First-principles data

r2SCAN meta-GGA gives the F_i–Si_C center in 4H-carborundum (quasi-cubic (k) C site, total magnetic moment 1 μB for q = +2 and 0 μB for q = +1, metastable configuration for q = +1) (remark: one charge is never the lowest (negative U); the carrier changes its orbital on the way; one charge would lose its carrier to a band; from an extrapolated curve; such barriers missed their lab check, and real ones can be far lower) a classical electron trapping barrier from configuration-coordinate potential energy curves, defect charge +2 before capture of 0.89 eV.